DFT results

Compound	System	Method	Remark	Average Sr-O back-bond ICOHP before surface modification (bonds that stay intact, surface Sr that receives 2 added Cl) [eV]	Mean ICOHP of the intact Sr–O back bonds after modification, for surface Sr bonded to 2 added Cl [eV]
initially bare tetragonal SrTiO3(001), TiO2-ended, after replacing 7.4 O per nm² by 2 Cl each	1.21 nm² cell	r2SCAN+rVV10	a rebuilt layer, which a real surface needn't reach; from a provisional projection	-0.58	-0.57